Calculated properties

manganese(II) nitride in I4/mmm, no. 139, +3% axial strain in the [001] direction; HSE06 hybrid DFT (remark: not the ground state); net magnetization 1.9 μB/atom